{"compound": "otherwise H-passivated Si(001)-2×1 surface with rebonded SB steps", "system": "reaction SiCl4(g) → SiCl3* + Cl* (dissociative adsorption) at the two atoms of the upper terrace's last dimer (bare Si and bare Si), 4.73 nm² supercell", "method": "r²SCAN+rVV10", "Si–Si distance for the bond formed in the reaction, in the product [angstrom]": 2.33, "new Cl-Si bond length in the product [angstrom]": 2.08}